Simulation summary

Calculations on the (001) surface of InCl (Cmcm) (13.4 Å film) with HSE06@PBE yield a calculated smallest valence-to-conduction band gap at the same k-point of 2.359 eV.
In experiments on bulk Sb2Se3 (orthorhombic, Pnma), the smallest direct gap is 1.17 eV (298 K). With r2SCAN+rVV10, we obtain for an isolated sheet of rhombohedral Sb2Se3 (No. 166) (3 layers) a calculated smallest valence-to-conduction band gap at the same k-point of 0.266 eV.
Measurements on bulk Si (phase not stated) find a smallest direct gap of 3.4 eV (4 K). With PBEsol, we obtain for a (001)-oriented surface of Si (No. 12) (7.9 Å film, hydrogen-capped) a calculated smallest valence-to-conduction band gap at the same k-point of 1.153 eV.
In experiments on bulk ZnS (sphalerite, F-43m), the band gap is 3.6 eV. With HSE06@PBE, we obtain for a (001)-oriented surface of ZnS (No. 136) (15.2 Å film) a calculated smallest valence-to-conduction band gap at the same k-point of 3.534 eV.
Measurements on bulk GaAs (F-43m) find a band gap of 1.35 eV (direct). With MS2, we obtain for the (110) surface of zinc-blende GaAs (F-43m) (12.2 Å film) a calculated smallest valence-to-conduction band gap at the same k-point of 1.155 eV.
Calculations on a sheet of 3R-MoS2 (R3m) (1 layer) with r2SCAN+D3(BJ)-ATM yield a calculated smallest valence-to-conduction band gap at the same k-point of 1.803 eV.
With HSE06@PBE, we obtain for SnGeO4 (P21/c) a calculated smallest valence-to-conduction band gap at the same k-point of 2.579 eV.
With HSE06, we obtain for the (010) surface of RuAs4 (P21/c) (7.6 Å film) a calculated smallest valence-to-conduction band gap at the same k-point of 0.416 eV.